Ho1 La1 Zn2 (Fm-3m) was studied in PBEsol, fully quasi-harmonic, where its average linear CTE at room temperature from full quasi-harmonic PBEsol calculations equals 13.1 10⁻⁶/K.

N2 Ti1 Zn1 (I-42d) (temperature: 300) was studied in r2SCAN, where its max. principal κ_L (300 K, BTE, r2SCAN) equals 30.07 W/m-K, its isotope-pure κ_ph at room temperature, averaged over directions (BTE, r2SCAN) equals 28.89 W/m-K, its τ_4ph⁻¹/τ_tot⁻¹ for heat-carrying modes (r2SCAN-BTE, T = 300 K) equals 4 % and its Λ at κ_cum/κ_L = 0.5 (r2SCAN phonon BTE, 300 K) equals 163.4 nm.